crystal & space group & theory & remark & ΔH$_{mix}$ relative to TiMoN (P4/nmm) and TiNbN (P4/nmm) [meV/atom] \\
\hline
Ti4NbMo3N4 & I4mm & DFT (PBEsol) & doubtful: the cells may differ in a second way, such as a distortion that only some of them made, so their differences needn't come from the stated change & 25.12 \\